Simulation summary

Formula & Case & Theory & Remark & Harmonic wavenumber [cm-1] \\
\hline
α-cristobalite SiO$_2$(101) surface with 4.9 single silanol groups per nm² & band of the bend of OH bonded to Si (mixed with the Si-O stretch of OH bonded to Si; the lower in wavenumber of 2 such; one mode per cell) at the reacting site before the step O-SiMe3* + AlMe2(OiPr) → O-AlMe(OiPr)* + SiMe4 (earlier: SiMe3(NMe2) binds at O-H and loses NMe2 as HNMe2), 1.6 nm² supercell & rev-vdW-DF2 & such values missed their lab check in r2SCAN+rVV10 & 867 \\